| Formula | System | Method | Remark | Distance from the film's outermost cations to the electrode's first plane [Å] | Buckling of the electrode's first plane [Å] | Bader charge of the nearer half of the electrode [e/nm²] | Mean Bader charge of the film's outermost O [e] | Greatest height of the film's O beyond its outermost cations [Å] |
|---|---|---|---|---|---|---|---|---|
| ferroelectric o-phase (Pca21) Hf0.5Zr0.5O2 (001) layer between two grounded Ti-terminated TiN (111) contacts | 8 cation planes thick, ordered alloy, rock-salt TiN strained to fit the film, abrupt single-domain model, polarization counted from cubic fluorite, with Ru in place of the metal of the electrode's first plane at its top interface, polarized away from the top interface, at the interface that the polarization points toward | r2SCAN+rVV10 | not checked against measurements; the film became distorted at an interface; the film reconstructed here | 2.65 | 0.21 | 5.24 | -1.41 | 1.56 |